First-principles data

crystal & symmetry & method & remark & energy of mixing from Ta2NbAu and Hf2NbAu in the P4/mmm structure [meV/atom] \\
\hline
Hf-Ta-Nb-Au compound HfTaNbAu & I4/mmm & LDA (VWN) & doubtful: it includes the strain energy of another functional's geometry & -8.885 \\